Calculated properties

formula, system, functional, remark, result
reaction Ru(EtCp)(dmpd)* → Ru(EtCp)* + dmpd* on Ru(10-15), "dmpd: 2,4-dimethylpentadienyl", RPBE//rev-vdW-DF2, -, barrier height from the adsorbed reactant to the transition state 0.14 eV; TS energy vs. gas-phase reactant -1.40 eV
intermediate complex in the ligand exchange WOF4 + AlI3 → WOF3I + AlFI2 in the gas phase, "on the singlet surface but off the reaction path, with the old bonds as well as the new", PW6B95-D3(BJ)//ωB97X-D3(BJ), not checked against measurements, enthalpy relative to the separated reactants at 298 K -84.1 kJ/mol
H⁺ release in aqueous medium ([Sb(H3SiO4)(OH)2] + H2O ⇄ [Sb(H2SiO4)(OH)2(H2O)]⁻ + H⁺), "ligand, in any protonation state: silicate", ωB97M-V/SMD//B3LYP-D4 with 12 explicit outer waters plus a DLPNO-CCSD(T) correction found without them, the same calculation in ωB97M-V/SMD missed its lab check; the method's mean absolute error on like measurements is 1.9 log units, acid dissociation exponent at 25 °C 11.2
Ti(0001) with a terrace F coverage of 7.6 nm⁻², "etch step *TiF2 + *F → TiF3(g) (the Ti is an adatom, and takes F from the terrace), lateral cell area of 1.19 nm²", rev-vdW-DF2//r2SCAN+rVV10, not checked against measurements; its electronic state is in doubt; r2SCAN+rVV10's magnetism here may be an artefact, reaction energy with the products still adsorbed 0.62 eV
CuAu-I ordered In0.5Ga0.5As, "(Be_Ga–Te_As) defect complex, In and Ga in alternate (001) planes (the real alloy is mostly random), charge 0, atom: Te with 1 Be at 2.56 Å, 1 Ga at 2.72 Å and 2 In at 2.84 Å, part of the defect", PBEsol ΔSCF on r2SCAN geometries, "such values missed their lab check, which had only other elements; one k-point can split like atoms by about 0.3 eV", Te 3d core-level shift with respect to Te_As in the +1 charge state -0.27 eV
bare β-Si3N4(0001), "surface Si atom (bonded to 3 N, and to O of the adsorbate; 0.3 Å below the adsorbate-free surface's top heavy atom) beside the adsorbed product of the step AlMe2(OiPr) → AlMe(OiPr)* + Me*, coverage 0.67 per nm²", r2SCAN ΔSCF on r2SCAN+rVV10 geometries, "its lab check passed, but had no case like this; the surface is metastable, as it has a lower form; the product may have lower forms", BE(Si 2p3/2) relative to E_vac of the surface prior to adsorption (single-line experimental calibration) 106.93 eV; binding energy offset of the silicon 2p3/2 photoemission peak from the substrate's own peak 0.12 eV; Si 2p3/2 initial-state shift vs. the substrate line 0.02 eV; final-state term of ΔEB(Si 2p3/2) relative to the substrate peak 0.10 eV
a-Al2O3 with OH coverage of 7.2 nm⁻², "Al atom (in C2H6Al; bonded to 2 C, and to 2 O of the surface) of the adsorbed product of the step O-H* + AlMe3 → O-AlMe2* + CH4, coverage = 0.90/nm2", PBEsol ΔSCF on r2SCAN+rVV10 geometries, "its lab check passed, but had no case like this; one small patch, and a learned potential made the glass; the surface is metastable, as it has a lower form; its calibration, in a metal, may not carry over; the product may have lower forms", BE(Al 2p3/2) relative to E_vac of the surface prior to adsorption (single-line experimental calibration) 78.45 eV
interstitial O in amorphous In-Ga-Zn oxide (In:Ga:Zn = 2:1:1), "charge -2, as an oxide ion, with O bonded to In at 2.09 Å, In at 2.10 Å, In at 2.23 Å, Zn at 2.32 Å", r²SCAN, a learned potential made the glass, "highest defect-mode frequency in the harmonic, fixed-host approximation 566 1/cm; Bader charge of that O -1.29 e"
hydroxylated wz-ZnO(0001) (5.6 μ-OH nm⁻²), "surface O atom (bonded to H and 2 Zn; 0.2 Å above the adsorbate-free surface's top heavy atom) beside intact adsorbed EtSH, coverage = 0.92/nm2", r2SCAN+rVV10, "the slab has an unscreened polarization field; at best metastable, as a reacted form is lower; a bond of the surface opens", O–H bond length 0.96 Å; distance from O to its nearest bonded Zn neighbour 2.04 Å; length of the longest oxygen–zinc bond 2.11 Å
amorphous In-Ga-Zn oxide (In:Ga:Zn = 2:1:3), "36 Zn atoms, defect-free, quenched sample 4", r²SCAN, not checked against measurements; a learned potential made the glass, mean initial-state ΔEB(Zn 1s) for the 28 sites with Zn–O coordination number 4 (zero at the mean of all Zn sites) 0.04 eV; mean initial-state ΔEB(Zn 1s) for the 8 sites with Zn–O coordination number 5 (zero at the mean of all Zn sites) -0.13 eV
the gas-phase abstraction W(CH3)6 + NH2 → W(CH2)(CH3)5 + NH3, -, PBE0-D3(BJ)//ωB97X-D3(BJ), "the same calculation in ωB97M-V missed its lab check on transition metals' reaction enthalpies; a species has a lower, rearranged form", reaction enthalpy ΔHr (298 K) -43.7 kJ/mol
an O vacancy near the interface of orthorhombic HfO2(100) on amorphous SiO2, "1.8 Å into the orthorhombic HfO2 from interface 1, at a site bonded to 3 Hf, Fermi level at the VBM of orthorhombic HfO2, against O2 molecules", HSE06, one site in one model; the defect moves or rebonds away from this site; not checked against measurements, formation energy for a defect charge of +2 -3.45 eV